Simulation summary

F6K2Pt (space group P-3m1, #164), Cs_K, 1 out of 12 by LDA (remark: doubtful: it includes the strain energy of another functional's geometry) → substitution energy 0.11 eV
La6In2CO (space group P4/mmm), N substituting for O, 1 in 4 by r²SCAN (remark: doubtful: it includes the strain energy of another functional's geometry) → substitution energy 2.81 eV
CHfZr (space group Pmn21, #31), Mo_Hf, 1 out of 8 by PBE (remark: doubtful: it includes the strain energy of another functional's geometry) → substitution energy 0.68 eV
PtSSe (space group P-3m1, #164), Bi_Pt, 1 out of 8 by PBE+D3(BJ) → substitution energy 1.16 eV
S3SeSnTi (space group P3m1, #156), In_Ti (next to 3 S and 3 Se), 1 out of 6 by MACE-MPA-0+D3(BJ) (machine-learned potential) → substitution energy 2.82 eV
ordered Ga0.6Al0.4P0.6As0.4 (space group Cm, #8), S_As (next to 3 Al and 1 Ga), 1 out of 6 by PBE → substitution energy 0.26 eV
ordered W0.5Mo0.5S1.75Te0.25 (space group P3m1, #156), N_S (site 1 of 7), 1 out of 21 by rVV10 → substitution energy 1.87 eV
ordered Si0.5Ge0.5C (space group P-4m2, #115), As_C (next to 4 Si), 1 out of 16 by PET-OMat-S (machine-learned potential) → substitution energy 2.56 eV
Li11Mg (space group P-6m2), Cd substituting for Li (site 4 of 6), 1 in 44 by PBE (remark: doubtful: it includes the strain energy of another functional's geometry) → substitution energy -0.70 eV
ordered Sc0.5Al0.5N (space group P-3m1, #164), Hf_Sc (site 1 of 2), 1 out of 12 by PBE → substitution energy -0.01 eV
AlCo (space group P4/mmm, #123), Zn_Al, -0.5% biaxial strain in the (001) plane, 1/16 doping by PET-OMat-S (machine-learned potential) → substitution energy 1.07 eV
cubic SrTiO3 (space group Pm-3m), Y substituting for Sr, 1 in 8 by PBE → substitution energy -0.13 eV